formula & space group & functional & remark & result & lab value \\
\hline
DyGa2LaNi4 & P-6m2, no. 187 & PBEsol & - & ρ 8.373 g/cc; average nearest-neighbor distance ⟨dNN⟩ 2.510 angstrom; a-axis length 4.120 angstrom; c-axis lattice parameter 9.113 angstrom; average nearest-neighbor distance at the 14-coordinate Dy site 3.017 angstrom & - \\
gallium orthoarsenate & C2/m, no. 12 & r2SCAN & - & ρ 5.269 g/cc; average nearest-neighbor distance ⟨dNN⟩ 1.788 angstrom; a-axis length 11.51 angstrom; b-axis lattice constant 3.665 angstrom; c-axis lattice parameter 6.500 angstrom; angle β between the conventional lattice vectors a and c 106.4 deg & GaAsO4 (hexagonal, P3121): density = 4.2 g/cm³ (calculated from X-ray cell) \\
P4Te3S3 & Cm & rev-vdW-DF2 & - & ρ 4.300 g/cc; average nearest-neighbor distance ⟨dNN⟩ 2.353 angstrom; a-axis length 13.38 angstrom; b-axis lattice constant 3.690 angstrom; c-axis lattice parameter 9.469 angstrom; angle β between the conventional lattice vectors a and c 94.90 deg & - \\
Au2GaPtSc4 & R-3m, no. 166 & r2SCAN & - & ρ 9.235 g/cc; average nearest-neighbor distance ⟨dNN⟩ 2.840 angstrom; a-axis length 4.741 angstrom; c-axis lattice parameter 23.24 angstrom; average nearest-neighbor distance at the 14-coordinate Au site 3.103 angstrom & - \\
MoZn5 & P-62m, no. 189 & r2SCAN & - & ρ 8.238 g/cc; average nearest-neighbor distance ⟨dNN⟩ 2.591 angstrom; a-axis length 4.920 angstrom; c-axis lattice parameter 4.066 angstrom; average nearest-neighbor distance at the 12-coordinate Zn site 2.720 angstrom & - \\
HOTl & P-1, no. 2 & rev-vdW-DF2 & - & ρ 7.155 g/cc; average nearest-neighbor distance ⟨dNN⟩ 1.746 angstrom; a-axis length 3.585 angstrom; b-axis lattice constant 3.597 angstrom; c-axis lattice parameter 9.211 angstrom; average nearest-neighbor distance at the 3-coordinate Tl site 2.241 angstrom & HOTl (phase not stated): density = 7.44 g/cm³ (298 K) \\
Cd4SeSPo2 & Fmm2 & HSE06 & - & ρ 6.253 g/cc; average nearest-neighbor distance ⟨dNN⟩ 2.682 angstrom & - \\
O3Sn2Te2Zn3 & P1, no. 1 & HSE06 & - & ρ 5.775 g/cc; average nearest-neighbor distance ⟨dNN⟩ 2.115 angstrom; a-axis length 5.995 angstrom; b-axis lattice constant 6.412 angstrom; c-axis lattice parameter 6.446 angstrom; Sn-site bond distance averaged over the first neighbor shell 2.464 angstrom & - \\
CaCu2O2 & I41/amd, no. 141 & r2SCAN & - & ρ 5.045 g/cc; average nearest-neighbor distance ⟨dNN⟩ 1.933 angstrom; a-axis length 5.241 angstrom; c-axis lattice parameter 9.547 angstrom; average nearest-neighbor distance at the 6-coordinate Ca site 2.508 angstrom & - \\
Sr2CoZnO2S2 & P3m1 & HSE06 & - & ρ 4.271 g/cc; average nearest-neighbor distance ⟨dNN⟩ 2.143 angstrom; a-axis length 3.921 angstrom; c-axis lattice parameter 11.55 angstrom; average nearest-neighbor distance at the 3-coordinate S site 2.414 angstrom & - \\
BaO6W2 & P-31m, no. 162 & r2SCAN & - & ρ 7.142 g/cc; average nearest-neighbor distance ⟨dNN⟩ 2.056 angstrom; a-axis length 5.424 angstrom; c-axis lattice parameter 5.485 angstrom; average nearest-neighbor distance at the 6-coordinate Ba site 2.726 angstrom & - \\
HgMg3S3Se & Amm2, no. 38 & PBEsol & - & ρ 3.863 g/cc; average nearest-neighbor distance ⟨dNN⟩ 2.473 angstrom; a-axis length 4.105 angstrom; b-axis lattice constant 8.171 angstrom; c-axis lattice parameter 11.50 angstrom; average nearest-neighbor distance at the 4-coordinate Mg site 2.483 angstrom & - \\
BiMg & P63/mmc, no. 194 & r2SCAN & - & ρ 6.938 g/cc; average nearest-neighbor distance ⟨dNN⟩ 3.056 angstrom; a-axis length 4.564 angstrom; c-axis lattice parameter 6.189 angstrom; average nearest-neighbor distance at the 8-coordinate Mg site 3.066 angstrom & - \\
Cd4AgAl3 & P4/mmm & r2SCAN & - & ρ 6.896 g/cc; average nearest-neighbor distance ⟨dNN⟩ 2.983 angstrom; a-axis length 2.983 angstrom; c-axis lattice parameter 17.28 angstrom; average nearest-neighbor distance at the 12-coordinate Cd site 3.007 angstrom & - \\
PbMnC2O6 & R-3m & r2SCAN & - & ρ 5.184 g/cc; average nearest-neighbor distance ⟨dNN⟩ 1.532 angstrom; a-axis length 5.035 angstrom; c-axis lattice parameter 16.73 angstrom; average nearest-neighbor distance at the 6-coordinate Mn site 2.127 angstrom & - \\
Ba2O2Se2Zr & I4/mmm, no. 139 & HSE06 & - & ρ 5.893 g/cc; average nearest-neighbor distance ⟨dNN⟩ 2.574 angstrom; a-axis length 4.369 angstrom; c-axis lattice parameter 16.41 angstrom; average nearest-neighbor distance at the 9-coordinate Ba site 3.121 angstrom & - \\
Cu5IrNi & Cm, no. 8 & PBEsol & - & ρ 11.56 g/cc; average nearest-neighbor distance ⟨dNN⟩ 2.491 angstrom; a-axis length 8.469 angstrom; b-axis lattice constant 2.540 angstrom; c-axis lattice parameter 7.626 angstrom; angle β between the conventional lattice vectors a and c 95.22 deg & - \\
NdO6RuSr2 & Fm-3m, no. 225 & PBEsol & doubtful & ρ 6.191 g/cc; average nearest-neighbor distance ⟨dNN⟩ 2.160 angstrom; a-axis length 8.214 angstrom; average nearest-neighbor distance at the 12-coordinate Sr site 2.906 angstrom & - \\
KS2ScSe2Si & P21, no. 4 & HSE06 & - & ρ 3.146 g/cc; average nearest-neighbor distance ⟨dNN⟩ 2.379 angstrom; a-axis length 6.305 angstrom; b-axis lattice constant 6.649 angstrom; c-axis lattice parameter 8.961 angstrom; angle β between the conventional lattice vectors a and c 110.1 deg & - \\
Ag2Cu7 & P-31m, no. 162 & r2SCAN & - & ρ 9.486 g/cc; average nearest-neighbor distance ⟨dNN⟩ 2.541 angstrom; a-axis length 4.578 angstrom; c-axis lattice parameter 6.371 angstrom; average nearest-neighbor distance at the 12-coordinate Cu site 2.621 angstrom & - \\
WTiS2Se2 & P3m1 & r2SCAN+rVV10 & - & ρ 6.282 g/cc; average nearest-neighbor distance ⟨dNN⟩ 2.483 angstrom; a-axis length 3.369 angstrom; c-axis lattice parameter 12.20 angstrom; average nearest-neighbor distance at the 6-coordinate Ti site 2.415 angstrom & - \\
Nb4Cr & I4/m & r2SCAN & - & ρ 8.424 g/cc; average nearest-neighbor distance ⟨dNN⟩ 2.712 angstrom; a-axis length 7.243 angstrom; c-axis lattice parameter 3.183 angstrom; average nearest-neighbor distance at the 8-coordinate Cr site 2.712 angstrom & - \\
InBPAs & R3m & r2SCAN & - & ρ 5.160 g/cc; average nearest-neighbor distance ⟨dNN⟩ 2.143 angstrom; a-axis length 3.123 angstrom; c-axis lattice parameter 26.47 angstrom; average nearest-neighbor distance at the 4-coordinate In site 3.007 angstrom & - \\
C4H4BI3N2 & P-1, no. 2 & r2SCAN+D3(BJ) & - & ρ 3.251 g/cc; average nearest-neighbor distance ⟨dNN⟩ 1.403 angstrom; a-axis length 6.831 angstrom; b-axis lattice constant 9.001 angstrom; c-axis lattice parameter 9.098 angstrom; B-site bond distance averaged over the first neighbor shell 1.586 angstrom & - \\
HgSe2 & Fm-3m, no. 225 & r2SCAN & - & ρ 7.760 g/cc; average nearest-neighbor distance ⟨dNN⟩ 2.921 angstrom; a-axis length 6.745 angstrom; average nearest-neighbor distance at the 8-coordinate Hg site 2.921 angstrom & - \\
ScMn2Sn2 & I4/mmm & PBEsol & not the ground state & ρ 6.962 g/cc; average nearest-neighbor distance ⟨dNN⟩ 2.677 angstrom; a-axis length 3.913 angstrom; c-axis lattice parameter 12.22 angstrom; average nearest-neighbor distance at the 8-coordinate Sc site 3.094 angstrom & - \\
AgBa4CuIn2O8 & I4/mmm, no. 139 & r2SCAN & - & ρ 5.868 g/cc; average nearest-neighbor distance ⟨dNN⟩ 2.159 angstrom; a-axis length 5.636 angstrom; c-axis lattice parameter 19.21 angstrom; average nearest-neighbor distance at the 2-coordinate In site 2.014 angstrom & - \\
Ti2Co3Ag2 & R3m & r2SCAN & - & ρ 8.000 g/cc; average nearest-neighbor distance ⟨dNN⟩ 2.636 angstrom; a-axis length 2.775 angstrom; c-axis lattice parameter 45.58 angstrom; average nearest-neighbor distance at the 12-coordinate Ag site 2.792 angstrom & - \\
CGeW4 & P2/c, no. 13 & r2SCAN & - & ρ 14.57 g/cc; average nearest-neighbor distance ⟨dNN⟩ 2.186 angstrom; a-axis length 5.244 angstrom; b-axis lattice constant 7.113 angstrom; c-axis lattice parameter 5.043 angstrom; angle β between the conventional lattice vectors a and c 96.56 deg & - \\
Ag3F7Re & Cm, no. 8 & PBEsol & - & ρ 6.527 g/cc; average nearest-neighbor distance ⟨dNN⟩ 2.038 angstrom; a-axis length 8.731 angstrom; b-axis lattice constant 7.293 angstrom; c-axis lattice parameter 6.020 angstrom; angle β between the conventional lattice vectors a and c 121.4 deg & - \\
Ga3Ru7 & C2/m, no. 12 & PBEsol & - & ρ 11.21 g/cc; average nearest-neighbor distance ⟨dNN⟩ 2.538 angstrom; a-axis length 12.45 angstrom; b-axis lattice constant 4.329 angstrom; c-axis lattice parameter 5.191 angstrom; angle β between the conventional lattice vectors a and c 104.0 deg & - \\
NbPd2Pt5 & I4/mmm, no. 139 & r2SCAN & - & ρ 17.21 g/cc; average nearest-neighbor distance ⟨dNN⟩ 2.762 angstrom; a-axis length 3.973 angstrom; c-axis lattice parameter 15.66 angstrom; average nearest-neighbor distance at the 12-coordinate Pd site 2.821 angstrom & - \\